LaMg2 [P6_3/mmc]; r2SCAN; mass per unit volume 3.66 g/cm^3; ΔE vs. competing phases 13 meV/atom; cohesive energy (E_coh) 2.59 eV atom⁻¹; DOS at the Fermi level 0.96 per eV per atom; vs measured: LaMg2 (Fd-3m): density 3.677 g/cm³
DyTaN2 [P63/mmc]; r2SCAN; mass per unit volume 12.81 g/cm^3; ΔE vs. competing phases 14 meV/atom; DOS at the Fermi level 0.02 per eV per atom
Ba2PtBi [Fm-3m]; r2SCAN; mass per unit volume 8.24 g/cm^3; ΔE vs. competing phases 320 meV/atom; cohesive energy (E_coh) 3.75 eV atom⁻¹; DOS at the Fermi level 0.83 per eV per atom
LiIn2SbO6 [Pmn21]; r²SCAN+rVV10; mass per unit volume 6.23 g/cm^3; ΔE vs. competing phases -10 meV/atom; cohesive energy (E_coh) 4.60 eV atom⁻¹
Sc3TcOs4 [Im-3m]; PBEsol; mass per unit volume 13.39 g/cm^3; DOS at the Fermi level 0.42 per eV per atom
Zr2NiSi2 [I4/mmm]; r2SCAN; mass per unit volume 5.66 g/cm^3; cohesive energy (E_coh) 5.33 eV atom⁻¹; DOS at the Fermi level 0.652 per eV per atom
CaGa2F6 [R-3]; r2SCAN; mass per unit volume 2.58 g/cm^3; cohesive energy (E_coh) 4.53 eV atom⁻¹
SrRhAs [P2_13]; r²SCAN+rVV10; mass per unit volume 6.42 g/cm^3; ΔE vs. competing phases -30 meV/atom; cohesive energy (E_coh) 4.60 eV atom⁻¹; DOS at the Fermi level 0.22 per eV per atom
CsSnSb [Pnma]; r²SCAN+rVV10; mass per unit volume 4.54 g/cm^3; cohesive energy (E_coh) 2.74 eV atom⁻¹
BaNiGeN [P4/nmm]; r2SCAN; mass per unit volume 6.40 g/cm^3; cohesive energy (E_coh) 4.38 eV atom⁻¹; DOS at the Fermi level 0.56 per eV per atom
MgZn(OH)4 [P2/m]; r²SCAN+rVV10; mass per unit volume 3.34 g/cm^3; ΔE vs. competing phases 8 meV/atom; cohesive energy (E_coh) 4.01 eV atom⁻¹
NbS2F2 [P-1]; r²SCAN+rVV10; mass per unit volume 3.91 g/cm^3; ΔE vs. competing phases 14 meV/atom; cohesive energy (E_coh) 5.01 eV atom⁻¹
K2LiTlF6 [I4/m]; r2SCAN; mass per unit volume 4.62 g/cm^3; cohesive energy (E_coh) 3.75 eV atom⁻¹
Zn2B2O5 [Cm]; r²SCAN+rVV10; mass per unit volume 3.95 g/cm^3; ΔE vs. competing phases 83 meV/atom; cohesive energy (E_coh) 5.52 eV atom⁻¹
CuBSeS [I2_12_12_1]; r2SCAN; mass per unit volume 4.99 g/cm^3; ΔE vs. competing phases 37 meV/atom; cohesive energy (E_coh) 4.20 eV atom⁻¹
MgCu4In [F-43m]; r2SCAN; mass per unit volume 7.66 g/cm^3; ΔE vs. competing phases -22 meV/atom; cohesive energy (E_coh) 3.40 eV atom⁻¹; DOS at the Fermi level 0.43 per eV per atom
NbSeBr [P6_3mc]; optB86b-vdW; mass per unit volume 6.27 g/cm^3; ΔE vs. competing phases 17 meV/atom
Ti2Re [P-3m1]; r2SCAN; mass per unit volume 10.01 g/cm^3; cohesive energy (E_coh) 5.98 eV atom⁻¹; DOS at the Fermi level 0.85 per eV per atom
Pb2PdMo2Se4 [P-3m1]; r²SCAN+rVV10; mass per unit volume 8.52 g/cm^3; ΔE vs. competing phases 92 meV/atom; cohesive energy (E_coh) 4.22 eV atom⁻¹; DOS at the Fermi level 0.28 per eV per atom
Rh3PtPbSb3 [P3m1]; r2SCAN; mass per unit volume 11.24 g/cm^3; ΔE vs. competing phases 39 meV/atom; cohesive energy (E_coh) 4.49 eV atom⁻¹; DOS at the Fermi level 0.49 per eV per atom
LaHCl [R-3m]; r²SCAN+rVV10; mass per unit volume 4.37 g/cm^3; cohesive energy (E_coh) 4.31 eV atom⁻¹; DOS at the Fermi level 0.15 per eV per atom
AgInI2 [I4/mcm]; r²SCAN+rVV10; mass per unit volume 6.09 g/cm^3; ΔE vs. competing phases 49 meV/atom; cohesive energy (E_coh) 2.57 eV atom⁻¹
TlTe [P-3m1]; r²SCAN+rVV10; mass per unit volume 7.52 g/cm^3; ΔE vs. competing phases 156 meV/atom; cohesive energy (E_coh) 2.55 eV atom⁻¹; DOS at the Fermi level 0.11 per eV per atom; vs measured: TlTe (tetragonal, I4/mcm): density 8.42 g/cm³
Ca3BiF4 [P4/mmm]; r²SCAN+rVV10; mass per unit volume 4.83 g/cm^3; cohesive energy (E_coh) 5.06 eV atom⁻¹; DOS at the Fermi level 0.073 per eV per atom
KTh2Nb3O12 [C2/c]; r2SCAN; mass per unit volume 6.47 g/cm^3; ΔE vs. competing phases 16 meV/atom; cohesive energy (E_coh) 6.96 eV atom⁻¹
δ-TaN; r²SCAN+rVV10; mass per unit volume 15.34 g/cm^3; ΔE vs. competing phases 384 meV/atom; cohesive energy (E_coh) 7.61 eV atom⁻¹; DOS at the Fermi level 0.36 per eV per atom; vs measured: density 15.6 g/cm³ (δ, fcc); TaN (hexagonal, P-62m): cohesive energy 7.8 eV per atom (atomization enthalpy at 298 K, thermochemical cycle)
Ho3Mg2P4 [R-3m]; r2SCAN; mass per unit volume 5.82 g/cm^3; ΔE vs. competing phases 9 meV/atom; DOS at the Fermi level 0.13 per eV per atom
Si3Cl4F4 [Cc]; r²SCAN+rVV10; mass per unit volume 2.06 g/cm^3; ΔE vs. competing phases 54 meV/atom; cohesive energy (E_coh) 4.29 eV atom⁻¹
ScCrC2 [P6_3/mmc]; r2SCAN; mass per unit volume 4.83 g/cm^3; cohesive energy (E_coh) 6.07 eV atom⁻¹; DOS at the Fermi level 0.37 per eV per atom
Sr3Pt [I4/mcm]; PBE; mass per unit volume 5.30 g/cm^3; ΔE vs. competing phases 273 meV/atom; cohesive energy (E_coh) 2.85 eV atom⁻¹; DOS at the Fermi level 0.95 per eV per atom
Li2HgSn [I4/mmm]; LDA; mass per unit volume 7.79 g/cm^3; DOS at the Fermi level 0.23 per eV per atom
Ti3Ni16Ru4P6 [R3m]; r2SCAN; mass per unit volume 8.10 g/cm^3; ΔE vs. competing phases -3 meV/atom; cohesive energy (E_coh) 5.18 eV atom⁻¹; DOS at the Fermi level 0.40 per eV per atom